Calculated properties

Formula  Space group  Theory  Result
Sr2PaN2  P-3m1  vdW-DF-cx  formation energy -1.1 eV per atom
TaSCl2  C2/m  rev-vdW-DF2  cell volume per atom 23 Å³ per atom